First-principles data

formula	symmetry	case	functional	remark	result
gaseous Hf(OMe)4(SMe2)	-	name: (dimethyl sulfide)tetramethoxohafnium	binary-encounter-Bethe (BEB) theory on G0W0 levels//ωB97X-D3(BJ)	not checked against measurements	total electron ionization cross section at 10 eV 0.187 Å²; total electron ionization cross section at 12 eV 1.82 Å²; total electron ionization cross section at 15 eV 4.98 Å²; total electron ionization cross section at 20 eV 12.7 Å²; total electron ionization cross section at 30 eV 23.7 Å²; total electron ionization cross section at 50 eV 32.9 Å²
4H-SiC	P63mc, No. 186	Ba_{C} defect, hexagonal C position in the 4H lattice, charge q = +2, 2 unpaired e⁻, free-carrier scattering omitted, defects at 1E20/cm3, directional avg.	PBEsol (partly with r²SCAN force constants) + T-matrix and Boltzmann transport	the same calculation in r2SCAN missed its lab check on dopants that give free carriers; leaves out scattering by the defect's spin or reorientation; from a small supercell, whose images affect the defect strongly; sensitive to a small gap between the defect's levels	lattice thermal conductivity at 300 K with defect scattering from the mass difference only 141 W m-1 K-1
H_i near the HfO2/GaAs(110) interface	-	0.0 Å into the GaAs from interface 2, the lower (110) face of GaAs against HfO2, bonded to 1 H at charge +1, bonded to 1 Hf at charge -1	hybrid DFT (HSE06)	one site in one model; the defect moves or rebonds away from this site; this method missed its lab check	(+1/-1) charge transition level above the VBM of GaAs 0.90 eV; trap depth below the GaAs conduction band edge, +1/-1 transition 0.35 eV; ε(+1/-1) − E_VBM, a-HfO2 4.00 eV; trap depth below the conduction band of amorphous HfO2, +1/-1 transition 1.56 eV
gaseous WO(OH)	-	name: hydroxooxotungsten	G0W0@ωB97X-D3(BJ)//ωB97X-D3(BJ)	not checked against measurements	binding energy of occupied level 1 counted down from the HOMO, degenerate levels counted once 8.8 eV; binding energy of occupied level 2 counted down from the HOMO, degenerate levels counted once 8.9 eV; binding energy of occupied level 3 counted down from the HOMO, degenerate levels counted once 9.2 eV; binding energy of occupied level 4 counted down from the HOMO, degenerate levels counted once 12.1 eV; binding energy of occupied level 5 counted down from the HOMO, degenerate levels counted once 12.2 eV; binding energy of occupied level 6 counted down from the HOMO, degenerate levels counted once 12.5 eV
amorphous gallium zinc oxide with an atomic Ga:Zn ratio of 2:1	-	O atom (bonded to 3 Ga; 4.00 Å from the defect) at an O vacancy holding one H (charge +1; as H on metal; the missing O was bonded to 3 Ga; nearest metals Ga at 1.8 Å, Ga at 1.9 Å, Ga at 2.8 Å, Ga at 3.5 Å and Ga at 3.7 Å)	LAK on r²SCAN geometries	such values missed their lab check; a learned potential made the glass; includes a lasting rearrangement of the glass	nuclear quadrupole coupling constant C_Q of ¹⁷O 5.25 MHz
BN	F-43m	C on B's site next to interstitial H, charge -2, atom: C with 1 H at 1.03 Å, 2 N at 1.47 Å and 1 B at 1.59 Å, part of the defect	r²SCAN ΔSCF	such values missed their lab check	C 1s XPS chemical shift vs. C on the N site (q = -1) 2.16 eV; initial-state contribution to the C 1s core-level shift relative to substitutional C on the N site in charge state -1 2.18 eV; core-hole screening contribution to the C 1s binding-energy shift with respect to substitutional C_N with charge -1 -0.02 eV
gaseous NiCpF	-	-	ωB97X-D3(BJ)	-	magnitude of the dipole moment 3.84 D
homogeneous gas-phase protolytic reaction between Sc(OH)Br2 and H2O producing Sc(OH)2Br and HBr	-	-	collision-limit rate theory on r²SCAN-D4//ωB97X-D3(BJ)	the same calculation in ωB97M-V missed its lab check on rates; no saddle was found, and the real rate may be far lower; the pair may be trapped as a complex	log10 of an upper bound on the high-pressure-limit rate coefficient in cm³ molecule⁻¹ s⁻¹ at 100 °C -14.6; log10 of an upper bound on the high-pressure-limit rate coefficient in cm³ molecule⁻¹ s⁻¹ at 200 °C -13.4; log10 of an upper bound on the high-pressure-limit rate coefficient in cm³ molecule⁻¹ s⁻¹ at 300 °C -12.6; log10 of an upper bound on the high-pressure-limit rate coefficient in cm³ molecule⁻¹ s⁻¹ at 400 °C -12.0
the reaction RuOF4* → RuOF3* + F* on Ru(0001) precovered with 11.8 F per nm²	-	1.02 nm² cell	RPBE//rev-vdW-DF2	it binds differently on the clean surface	difference in gas-referenced transition-state energy between the covered and clean surfaces (covered − clean) 6.37 eV
ZrC	Fm-3m, No. 225	Os solute, chemical potentials bounded by the elemental phases or spontaneous vacancy formation, competing compounds not considered	PBEsol on r²SCAN geometries	not checked against measurements	equilibrium interstitial diffusion activation energy Q in the Zr-rich limit, measured from its lowest-energy site 5.99 eV; equilibrium interstitial diffusion activation energy Q in the C-rich limit, measured from its lowest-energy site 6.96 eV
breakdown of CH3CH already adsorbed on iridium (100) into CH3* and CH*	-	-	rev-vdW-DF2	not checked against measurements	ΔrE for separately adsorbed species -0.52 eV
Cu	Fm-3m, No. 225	Ni_Cu–Cl_Cu defect pair, supercell, N_sites = 108	DFT (r2SCAN)	not checked against measurements; only an order of magnitude, with no vibrational entropy	log₁₀ K_pair at 100 °C (dilute-limit equilibrium ratio of pair concentration to the product of isolated-solute concentrations, all per host atom) 1.8; log₁₀ K_pair at 400 °C (dilute-limit equilibrium ratio of pair concentration to the product of isolated-solute concentrations, all per host atom) 1.7
(001)Si/SiO2 structure	-	Si dangling bond (backed by three O) with added S (charge -1; 2.9 Å into the amorphous SiO2 from the interface; nearest its centre are S at 1.0 Å, Si at 1.0 Å and O at 2.3 Å) in a stack	PBEsol on HSE06 geometries	atoms' shifts narrowly missed their lab check; one small model of the interface	initial-state O 1s binding energy shift due to the defect, for a single atom 4.6 Å from the defect centre -0.50 eV
amorphous phase of In-Ga-Zn-O with 3:1:1 cation stoichiometry	-	random O atom, defect-free	r²SCAN with a full core hole	such values missed their lab check; a learned potential made the glass	O K-edge absorption onset averaged over the 5 sites bonded to 2 In and 2 Zn (0.25 Mb threshold, 1 eV broadening, calibrated to the measured ZnO peak) 531.69 eV; site-averaged O K-edge XANES onset energy (9 sites with 3 In nearest neighbors, 0.25 Mb cross-section criterion, 1 eV broadening, energy scale aligned with the measured ZnO peak) 531.24 eV; O K-edge absorption onset averaged over the 9 sites bonded to 3 In and 1 Ga (0.25 Mb threshold, 1 eV broadening, calibrated to the measured ZnO peak) 532.00 eV; O K-edge absorption onset averaged over the 5 sites bonded to 3 In and 1 Zn (0.25 Mb threshold, 1 eV broadening, calibrated to the measured ZnO peak) 531.85 eV; site-averaged O K-edge XANES onset energy (6 sites with 4 In nearest neighbors, 0.25 Mb cross-section criterion, 1 eV broadening, energy scale aligned with the measured ZnO peak) 531.58 eV; 64-site mean of the normalised first moment M1/M0 of the O K-edge XAS (528–548 eV integration window, 1 eV broadening, calibrated against the measured ZnO peak) 538.40 eV
FE Hf0.5Zr0.5O2(111) (Pca2_1) between (111)-oriented rhodium plates with no voltage across them	-	6 cation planes thick, ordered alloy, fcc Rh strained to fit the film, abrupt single-domain model, polarization counted from cubic fluorite, with 1 O added for each outermost cation at its top interface, polarized away from the top interface	PBEsol on r²SCAN+rVV10 geometries	not checked against measurements; includes any change in the interface's reconstruction	energy relative to the stoichiometric interface (O2 reference at 0 K, uncorrected) -1.44 eV per O added
clean (110)-oriented NiAl surface	-	N atom (bonded to 2 C and Hf; one of 2 alike) of intact adsorbed HfCp(NMe2)3, adsorption density 1.08 nm⁻²	r²SCAN ΔSCF on r²SCAN+rVV10 geometries	not checked against measurements	initial-state part of the N 1s shift (relative to N bonded to 2 C and Hf in gaseous HfCp(NMe2)3, a mean over 3 such atoms, after adding the adsorbate-free surface's work function) 1.95 eV
LiF	Fm-3m, No. 225	mode I cleavage on (211), lithium and fluorine in the top layer of each fracture surface, split between planes spaced 0.81 Å apart	DFT (r2SCAN)	on a k-mesh that may miss the band edges	calculated band-gap energy at an unrelaxed cleavage opening of 1.05 Å 6.78 eV; calculated band-gap energy at an unrelaxed cleavage opening of 1.4 Å 5.67 eV; calculated band-gap energy at an unrelaxed cleavage opening of 1.9 Å 4.52 eV; calculated band-gap energy at an unrelaxed cleavage opening of 2.6 Å 3.62 eV; calculated band-gap energy at an unrelaxed cleavage opening of 3.6 Å 3.16 eV
bixbyite In2O3	Ia-3	Rh on In's site, charge +2, spin 1, on the In site with 6 O at a mean 2.18 Å, about Ci symmetry, nucleus: In with 6 O at 2.12 to 2.28 Å, 3.35 Å from the atom with the most spin, mean of 2 alike	hybrid DFT (HSE06)	the isotropic part lacks core polarization	¹¹⁵In hyperfine A-tensor eigenvalue with the smallest absolute value -4.04 MHz; indium-115 hyperfine tensor eigenvalue with the second-largest absolute value -5.07 MHz; ¹¹⁵In hyperfine A-tensor eigenvalue with the largest absolute value -5.09 MHz
the reaction Mo(CH2CHCH2)Cp(CO)2* → MoCp(CO)2* + CH2CHCH2* on Mo(110) precovered with 11.4 O per nm²	-	1.75 nm² cell	harmonic transition-state theory on optB88-vdW//rev-vdW-DF2	the same calculation in rev-vdW-DF2 missed its lab check on clean surfaces' barriers; the layer has a lower arrangement that the search missed; the layer rearranges into a higher form than its reference, and a lower one may exist; may be too fast, as any rise to the separated fragments isn't counted	log10 of the reactive sticking coefficient at 300 °C, neglecting site blocking by the layer -0.1
wurtzite GaN	P63mc, No. 186	nearest-neighbor Cd_{Ga}–Mg_{Ga} pair, charge -1, spin 1/2, about Cs symmetry, nucleus: Mg with 4 N at 2.02 to 2.05 Å, part of the defect, 2.05 Å from the atom with the most spin	PBEsol on HSE06 geometries	the isotropic part lacks core polarization	isotropic part of the ²⁵Mg hyperfine tensor 2.57 MHz; b(²⁵Mg) = (A∥ − a)/2 -0.42 MHz
gaseous MoCl2(NCMe)2	-	name: bis(acetonitrile)dichloromolybdenum	ωB97M-V//ωB97X-D3(BJ)	-	Mo 4d character of the excess-electron orbital in the rearranged anion 70 %; Cl 3p character of the excess-electron orbital in the rearranged anion 19 %; N 2p character of the excess-electron orbital in the rearranged anion 8 %; excess-electron orbital RMS radius, rearranged anion 1.6 angstrom
gas-phase dissociative ionization e⁻ + Ti(OMe)3(SMe) → Ti(OMe)3 + SMe⁺ (rearranged) + 2 e⁻	-	-	B2GP-PLYP-D3(BJ)//ωB97X-D3(BJ)	not checked against measurements	0 K thermochemical limit for the reaction 10.94 eV
SiO2(101) surface in the α-cristobalite phase with a silanol number of 4.9 OH/nm² (single silanols)	-	etch step (*NH)2(*O)SiF + HF(g) + HF(g) → (*NH)2SiF2 + *OH + HF(g) (HF breaking the Si-O back bond, with a second HF as the proton's relay; NH in place of two of the site's O neighbours), in-plane cell area of 1.63 nm²	r²SCAN+rVV10	-	vibrational zero-point term in the energy of co-adsorption of both unreacted molecules 0.16 eV; ZPE correction to the reaction energy (separated reactants → separated products) 0.09 eV
V_N–O pair near the Si3N4/Al0.25Ga0.75N heterointerface on the polar faces	-	d = 1.2 Å into a-Si3N4 from the metal-polar (0001) Al0.25Ga0.75N interface (#1)	DFT (r2SCAN)	one site in one model; not checked against measurements	Eb(O) at constant q = +1 (vs. free O atom, Eb > 0 means bound) 8.91 eV; O binding energy Eb (free-atom reference, EF at the Al0.25Ga0.75N VBM, positive = bound) 8.08 eV; binding energy with respect to free atomic oxygen for a mid-gap Fermi level in Al0.25Ga0.75N (positive means favourable) 8.91 eV; energy released on binding a free O atom with the Fermi level at the bottom of the Al0.25Ga0.75N conduction band 8.01 eV
ferroelectric orthorhombic HfO2	-	nearest-neighbor Al_{Hf}–Si_{Hf} pair, charge 0, spin 1/2, about C1 symmetry, nucleus: Hf with 7 O at 2.04 to 2.25 Å, 2.25 Å from the atom with the most spin	hybrid DFT (HSE06)	a lower, rearranged state exists; the electron may be partly the host's own	net spin within the atom's Voronoi cell -0.008 electrons; spin-up minus spin-down p occupation in the atom's PAW sphere -0.001 electrons; d-orbital spin population in the atom's PAW sphere -0.007 electrons
zircon (ZrSiO4)	-	Vac_{Si} defect, M_tot = 1 μ_B at q = -1, M_tot = 0 μ_B at q = -2, metastable state at q = -2	HISS	one charge is never the lowest (negative U)	mass-weighted structural difference ΔQ = (Σ mi ΔR_i²)^½ between charge states -1 and -2 6.30 amu^½ Å; largest single-atom relaxation between charge states -1 and -2 0.75 angstrom
monoclinic ZrO2	P21/c, No. 14	nearest-neighbor Cl_{O}–Ta_{Zr} pair, charge 0, spin 1, on the O site with 3 Zr at a mean 2.09 Å, about C1 symmetry, nucleus: O with 3 Zr at 2.15 to 2.21 Å and 1 Ta at 2.16 Å, 2.16 Å from the atom with the most spin	hybrid DFT (HSE06)	-	smallest-magnitude principal value of the ¹⁷O hyperfine tensor -0.89 MHz; ¹⁷O A-tensor eigenvalue of intermediate magnitude 4.64 MHz; ¹⁷O principal hyperfine coupling constant (largest in magnitude) -4.82 MHz; core spin-polarisation contribution to A_iso(¹⁷O) 2.01 MHz
W(110)/a-Al2O3/W(110) MIM structure with 6.2 added oxygen atoms per nm²	-	added Si atom (bonded to 4 O at 1.60 to 1.66 Å; 3.1 Å into the amorphous Al2O3 from the electrode's outer plane) at Si on Al's site (3.1 Å into the amorphous Al2O3 from the electrode's outer plane) in a stack	DFT (r2SCAN)	one small model of the interface; the stack has a lower, rebuilt form; includes a wider rearrangement of the stack	Bader charge on Si in the ground state 3.33 e; number of screening electrons drawn onto the core-hole atom in states within roughly 1 eV of the Fermi energy 0.02
Ni2Si	Pnma, No. 62	migration of the Pd interstitial, c > a > b	RPBE on r²SCAN geometries	not checked against measurements; the whole cell distorts, so it may depend on the cell's size	activation energy for migration in the [010] direction 1.24 eV; Em (3D) 1.39 eV; formation energy of the highest transition state for Pd migration, referenced to bulk Pd 3.92 eV
GaAs	F-43m	interstitial H at the As core of the perfect 60° dislocation, Burgers vector 1/2⟨110⟩, line along ⟨110⟩, glide plane (111), core structure: glide set, with a 5/7 ring and a single period, one defect per 16.0 Å of line	DFT (r2SCAN)	not checked against measurements	(+1/-1) transition level above the bulk valence band maximum for the defect in bulk material 0.70 eV
initially bare NiSi(010) surface (Pnma, shortest axis b) at an adsorbed O coverage of 10.6 nm⁻²	-	reaction 1/2 O2(g) → O(surface), cell area 1.13 nm²	r²SCAN+rVV10	not checked against measurements; a rebuilt layer, which a real surface needn't reach; the starting surface has a lower form	mean energy change of the reaction on going from zero to this coverage -4.09 eV; mean ΔE_rxn from 7.1 nm⁻² up to this coverage -4.20 eV
amorphous phase of In-Ga-Zn-O with 2:1:2 cation stoichiometry	-	In atom (with a share of the trapped electrons; neighbours O at 2.16, 2.19 and 2.21 Å; nearest metal Zn at 2.59 Å; 1.94 Å from the defect) at an O vacancy with one H 3.5 Å away (charge -1; as H on metal; the missing O was bonded to 1 In, 1 Ga and 1 Zn; the metals nearest to the vacant site are Zn at 1.7 Å, In at 1.9 Å, In at 2.4 Å, Zn at 3.3 Å and In at 3.4 Å)	r²SCAN ΔSCF	not checked against measurements; a learned potential made the glass; it may ionize in a larger cell; metals trap two of the electrons, and in HSE06 such forms are almost never as stable as charge +1; without the cell's charged background, about 0.2 eV higher per unit of positive charge	ΔEB(In 3d) with respect to the pristine-film In average -0.37 eV